[r2SCAN-D4//ωB97X-D3(BJ)] Cl atom elimination from YCl2I upon gas-phase electron capture to leave the YClI⁻ anion (remark: not checked against measurements): thermodynamic threshold (T = 0 K) = 4.05 eV
[LAK on r2SCAN geometries] amorphous InGaZnO4 (cooled at 270 K/ps), O atom (bonded to 1 Ga and 2 Zn at 1.83 to 1.92 Å), defect-free, quenched sample 1 (remark: such values missed their lab check; a learned potential made the glass): C_Q(¹⁷O) = 4.53 MHz
[PBE0-D3(BJ)] gas-phase reaction Al(NMe2)2(OiPr) → Al(NMe2)2 + OiPr: Al-O bond distance to the departing ligand in the reactant complex = 1.690 Å, total bond order to the leaving ligand (Wiberg-Mayer analysis) = 0.79, relaxed bond force constant k_relaxed for the bond that dissociates = 382 N/m, atoms-in-molecules (AIM) charge on the leaving ligand in the reactant = -0.85 e, De (frozen fragment geometries) = 477 kJ mol⁻¹
[RPBE-D3//r2SCAN+rVV10] CF2 on a-SiO2 with 4.1 F per nm², molecularly adsorbed at 0.69 per nm² (remark: not checked against measurements; one small patch, and a learned potential made the glass; the surface is metastable, as it has a lower form; at best metastable, as a reacted form is lower in r2SCAN+rVV10): energy of adsorption, negative when adsorption is favorable = -0.19 eV
[ωB97M-V//ωB97X-D3(BJ)] dissociative ionization of gaseous Rh(C2H4)2 to Rh(C2H4)⁺ + C2H4 + 2e⁻ by electron impact (remark: not checked against measurements): thermodynamic threshold (T = 0 K) = 8.40 eV
[r2SCAN + a Boltzmann size-effect model] D022 tantalum trialuminide, D0_22 structure, (001) single crystal, in-plane transport perpendicular to [100], fully diffuse surface scattering (p = 0) (remark: not checked against measurements; its bulk resistivity comes from a calculation that missed its lab check): thin-film resistivity at 295 K and 5 nm thickness = 57.2 μΩ-cm, thin-film resistivity at 295 K and 10 nm thickness = 41.5 μΩ-cm, thin-film resistivity at 295 K and 20 nm thickness = 32.8 μΩ-cm
[ωB97M-V//ωB97X-D3(BJ)] the gas-phase dissociative electron attachment e⁻ + Ga(PH3) → Ga⁻ + PH3 (remark: not checked against measurements; an atom's spin-orbit lowering may be too small): thermodynamic threshold (T = 0 K) = -0.04 eV
[rev-vdW-DF2//r2SCAN+rVV10] bare W(110), reaction [C5H14NSi]* + Hf(MeCp)2Me(OMe) → Me* + [C5H14NSi]Hf(MeCp)2(OMe)* (Hf(MeCp)2Me(OMe) = methoxo(methyl)bis(methylcyclopentadienyl)hafnium) at a full inhibitor layer of (dimethylamino)trimethylsilane (bound by SiMe3(NMe2) → SiC5H14N* + ½ H2; 2.0 per nm²), 1.48 nm² cell (remark: not checked against measurements; from a constrained structure, not a true saddle): transition-state energy relative to the separated reactants = 1.71 eV, Ea from the adsorbed state = 2.25 eV
[r2SCAN + Landauer transport] hcp-Ru (21-31) twin boundary (solute: Mo), Ru-site substitution, solute areal density 3.21 nm⁻² (remark: this method missed its lab check on pure metals' clean boundaries; may not be converged): solute-induced increase in specific grain boundary resistance = 0.066 fΩ m², RA product = 0.834 fΩ m², mean electron reflectance = 55.8 %, areal Landauer conductance = 0.6695 ×10¹⁵ S/m²
[HSE06 on r2SCAN+rVV10 geometries] stack of MoSe2, WSe2 and WSe2 (bottom to top) in AbA BcB CaC stacking, site letters run upward, cations lowercase and anions uppercase, layers constrained to equal in-plane lattice constants (remark: not checked against measurements): projected weight of the lowest-energy conduction band state on layer 2 from the bottom = 0.00 %, projected weight of the lowest-energy conduction band state on layer 3 from the bottom = 0.00 %
[PBEsol ΔSCF on r2SCAN geometries] TiN(001)/amorphous HfO2/TiN(001) with an excess of 5.2 O atoms nm⁻², O atom (bonded to 3 Hf at 2.05 to 2.09 Å; 4.1 Å into the amorphous HfO2 from the electrode's outer plane) in a stack (remark: atoms' shifts narrowly missed their lab check; one small model of the interface; the stack has a lower, rebuilt form; the shift's zero is unsure by a few tenths of an eV): O 1s binding energy shift relative to the average in amorphous HfO2 at 3 to 5.5 Å from the metal = -0.12 eV, initial-state contribution to the O 1s core-level shift relative to the mean line in the amorphous HfO2 at 3 to 5.5 Å from the metal = -0.10 eV, final-state part of the O 1s CLS (vs. a-HfO2 mean, 3–5.5 Å from the metal) = -0.02 eV
[r2SCAN+rVV10//rev-vdW-DF2] elementary step SiH3SiH* + * → SiH3* + SiH* on Si-terminated TiSi2(111) in the C54 phase (remark: the same calculation in rev-vdW-DF2 missed its lab check; the saddle has no imaginary mode on a rigid slab): activation energy (Ea) relative to the adsorbed reactant state = 0.28 eV
[DFT (PBEsol)] Y-doped polar orthorhombic ZrO2 (Pca2₁) with Y on 6.25% of cation sites and charge-compensating vacancies on 1.56% of O sites, (111) film with εxx = εyy = +2% in the film plane, one Zr30Y2O63 SQS supercell, all polar units switched together via the tetragonal phase (remark: the same calculation in r2SCAN+rVV10 missed its lab check; the tetragonal structure is distorted; real films switch at far lower fields): intrinsic coercive field from the maximum slope of the switching path, forward = 7.3 MV/cm, intrinsic coercive field from the maximum slope of the switching path, backward = 4.1 MV/cm
[r2SCAN+rVV10] free-standing (011) slab of nonpolar orthorhombic (Pbcn) Hf0.5Zr0.5O2 with 8 cation layers, indexed with a = 4.9 Å, b = 5.7 Å, c = 5.2 Å, alternating Hf/Zr layers, no adsorbates (remark: this method missed its lab check): relaxation of the metal-layer spacing d_7,8 compared with the bulk crystal (first layer on the side with the higher vacuum energy level) = -19.2 %
[ωB97X-D3(BJ)] gaseous GaH3(py), name: trihydrido(pyridine)gallium: center-to-ligand Ga-H separation = 1.584 Å, r(Ga-N) = 2.118 Å, minimum H-Ga-H angle = 117 °, max. bond angle H-Ga-H = 118 °, smallest angle subtended at gallium by its hydrogen and nitrogen neighbours = 98 °, θ_max(H–Ga–N) = 100 °
[DFT (r2SCAN)] amorphous multicomponent oxide with In, Ga and Zn cations in a mole ratio of 3:1:2, In atom (bonded to 5 O; to 6 O without the defect; 2.48 Å from the defect) at an O vacancy (charge +2; the missing O was bonded to 3 In and 1 Zn; nearest metals In at 2.4 Å, In at 2.5 Å, In at 2.6 Å, Zn at 2.8 Å and In at 3.5 Å) (remark: not checked against measurements; a learned potential made the glass; without the cell's charged background, about 0.2 eV higher per unit of positive charge; with the core hole its sign may differ): In 1s binding energy shift in the initial-state approximation, relative to the In mean in the pristine film = -0.03 eV, initial-state ΔBE(In 1s) vs. the same atom without the defect = 0.36 eV
[rev-vdW-DF2] bond-breaking step NH3* → NH2* + H* on chlorine-precovered molybdenum (110), 5.3 Cl nm⁻², surface cell area 1.12 nm² (remark: not checked against measurements): surface reaction energy ΔE, each adsorbate in its own cell = -0.57 eV
[DD-PBE0 on HSE06 geometries] zinc oxide (ZnO), Mn_Zn center, charge +1, spin 2, about Cs symmetry, nucleus: Zn with 4 O at 1.95 to 2.00 Å, 3.28 Å from the atom with the most spin: ⁶⁷Zn quadrupolar coupling constant CQ = 11.2 MHz, net unpaired spin inside the atomic Voronoi polyhedron = 0.005 electrons
[HISS] β-Si3N4 in P63/m, Os on Si's site, net spin 0 μB at charge -2 and 1 μB at charge -3 (remark: one charge is never the lowest (negative U); the spin is unsure; from an extrapolated curve; such barriers missed their lab check, and real ones can be far lower): classical barrier to electron trapping by the defect in charge state -2, from configuration-coordinate curves = 0.46 eV
[r2SCAN+rVV10] polar Pca2₁ phase of ZrO2 with 6.25 cat.% Ge, biaxially strained (+1%) (111) film, single Zr30Ge2O64 SQS, coherent polarization reversal, O-crossing path through Pbcm (cation planes traversed) (remark: not checked against measurements): ferroelectric switching energy barrier = 167.8 meV per formula unit, energy of the polarization-reversed state with respect to the starting state, for a fixed dopant arrangement = 5.1 meV per formula unit, ferroelectric polarization Ps along c, half of the total reversal 2P_s = 79.1 μC cm⁻², out-of-plane Ps = 45.7 μC cm⁻²
[LAK on r2SCAN geometries] In-Ga-O in the amorphous phase (In:Ga at. ratio 3:1), Ga atom (neighbours O at 1.83, 1.89, 1.89 and 2.06 Å; nearest metal In at 2.96 Å; 1.69 Å from the defect) at an O vacancy (charge +1; the missing O was bonded to 3 In and 1 Ga; nearest metals Ga at 1.7 Å, In at 1.9 Å, In at 2.4 Å, In at 3.2 Å and Ga at 3.4 Å) (remark: a learned potential made the glass; it may ionize in a larger cell; this form is never the stable one in HSE06): s-projected atomic spin population (PAW sphere) = 0.043 electrons, spin-up minus spin-down p occupancy of the atom's PAW sphere = 0.047 electrons, nd↑ − nd↓ in the atom's PAW sphere = 0.010 electrons
[ωB97M-V//ωB97X-D3(BJ)] dissociation of VCl4 into VCl3 and Cl in the gas phase (remark: not checked against measurements; unsure, as CCSD(T) disagrees): BDE(0 K) = 2.83 eV
[ωB97M-V/SMD//B3LYP-D4 with no outer waters] [TiOCl2(OH)(H2O)2]⁻(aq), dist. oct., spin mult. 1: HOMO level = -9.844 eV, orbital energy of the possibly diffuse LUMO = 0.636 eV, solvation free energy (continuum model) = -319.0 kJ mol⁻¹, electric dipole moment μ (centre-of-mass origin) = 13.49 D
[B2GP-PLYP-D3(BJ)//ωB97X-D3(BJ)] gas-phase dissociative ionization e⁻ + Me2SO → CH3S(O)CH2 + H⁺ + 2 e⁻, parent molecule: dimethyl sulfoxide (remark: not checked against measurements): thermodynamic threshold (T = 0 K) = 17.82 eV
[r2SCAN-D4//PBE0-D3(BJ)] gas-phase reaction RhCp(C2Me2)(CO) → RhCp(CO) + butyne, C2Me2: 2-butyne, butyne: 2-butyne (remark: not checked against measurements; the program warned about an electronic state; a ground state's spin is unsure): bond dissociation enthalpy, ΔH_298 = 197.0 kJ mol⁻¹
[hybrid DFT (HSE06)] 4H-silicon carbide, Li_C center, 4H polytype, Li displaced from the quasi-cubic C site into a vacancy-interstitial-like configuration, q = +3 (remark: from a small supercell, whose images affect the defect strongly): d(Li–Si) for the 3rd–4th closest Si atoms among the neighbours of Li and of its original site = 2.35 Å, Li–Si bond-stretching force constant (3rd to 4th closest Si atoms among the neighbours of Li and of its original site) = 3.7 eV/Å², distance r(Li–Si) to the 5th nearest Si (counting atoms neighbouring Li or its site before relaxation) = 2.37 Å, Li–Si stretching force constant for the 5th nearest Si among the neighbors of Li and of its initial site = 3.7 eV/Å², distance r(Li–Si) to the 6th nearest Si (counting atoms neighbouring Li or its site before relaxation) = 2.38 Å, Li–Si stretching force constant for the 6th nearest Si among the neighbors of Li and of its initial site = 3.3 eV/Å²
[DFT (r2SCAN)] antipolar orthorhombic (Pbca) ZrO2 with Be on 6.25% of the cation sites and compensating vacancies on 3.12% of the O sites, stress-free, one quasi-random Zr30Be2O62 cell (remark: not checked against measurements): shortest edge length of the pseudo-cubic unit cell = 5.064 Å, intermediate edge length of the pseudocubic cell = 5.116 Å, longest cell edge in the pseudocubic setting = 5.236 Å
[r2SCAN-D4//PBE0-D3(BJ)] gas-phase reaction Zr(NMe2)3(OtBu) → Zr(NMe2)3 + OtBu (remark: not checked against measurements): bond dissociation enthalpy, ΔH_298 = 467.6 kJ mol⁻¹
[optB86b-vdW on r2SCAN geometries] hexagonal rhenium (Re) in P6_3/mmc, no. 194, Cu_Re center (remark: not checked against measurements): heat of solution of Cu from bulk copper = 0.79 eV
[HSE06 ΔSCF] SiO2 on the polar faces of GaN, Ga atom (bonded to 3 N at 1.93 to 1.95 Å; 1.9 Å from the defect's centre; 5.9 Å into the GaN from the interface at the Ga face (0001) of GaN) at an N vacancy (charge +1; 5.9 Å into the GaN from the interface at the N face (000-1) of GaN) in a stack (remark: atoms' shifts narrowly missed their lab check; one small model of the interface): Ga 2p chemical shift relative to the same atom in the absence of the defect = 0.63 eV
[LAK on r2SCAN geometries] amorphous multicomponent oxide with In, Ga and Zn cations in a mole ratio of 5:1:3, In atom (bonded to 6 O; 3.68 Å from the defect) at an O vacancy holding one H (charge +1; as H on metal; the missing O was bonded to 1 Ga and 2 Zn; nearest metals Ga at 1.8 Å, Zn at 2.0 Å, Zn at 2.3 Å, Zn at 2.9 Å and Zn at 3.2 Å) (remark: such values missed their lab check, which had only other elements; a learned potential made the glass): ¹¹⁵In C_Q = 273 MHz
[RPBE] HCHO/NiSi(010), clean surface, Pnma setting (b shortest), molecularly adsorbed at 0.89 per nm² (remark: the thin slab distorts; the surface is metastable, as it has a lower form): shortest O-Si bond length between adsorbate and surface = 1.69 Å